Computed values

At the PBE level, SnNi₃ (0001) (space group P6₃/mmc, no. 194) (film thickness 8.5 Å) shows a surface energy of 1.36 J/m².

According to PET-OMat-S+D3(BJ) (machine-learned potential), a two-dimensional (2D) nanosheet of 3R-WS₂ (1 ML) has an energy of cleavage of 0.52 J/m².

According to PBE0@PBE, Cs₂TeI₆ (111) (space group Fm3̄m, no. 225) (film thickness 6.7 Å) has a VBM depth below vacuum of 6.56 eV.

At the PBEsol+D3(BJ) level, fluorite CdF₂ (111) (space group Fm3̄m, no. 225) (film thickness 9.5 Å) (remark: doubtful: it includes the strain energy of another functional's geometry) shows a surface energy of 0.64 J/m².

According to PBE+D3(BJ), alpha-quartz SiO₂ (0001) (space group P3₂21, no. 154) (film thickness 5.5 Å) (remark: doubtful: it includes the strain energy of another functional's geometry) has a surface energy of 2.33 J/m². Experimentally, SiO2 (quartz, P3121) has a mean surface energy of 0.78 J/m² (powder).

According to PBEsol, AlGa₂AsSb₂ (010) (space group Imm2, no. 44) (film thickness 8.5 Å) has a VBM depth below vacuum of 4.71 eV.

According to r2SCAN, Ga₂InAu₂ (0001) (space group P6₃/mmc, no. 194) (film thickness 19.3 Å) has an average nearest-neighbor distance ⟨dNN⟩ of 2.641 Å, a film thickness (nucleus to nucleus) of 17.37 Å and a minimum atomic pair distance r_min of 2.551 Å.

According to WC, In₄Au (110) (space group Ccce, no. 68) (film thickness 11.1 Å) (remark: doubtful) has a DOS near EF (about ±0.2 eV) of 0.362 states/eV per atom.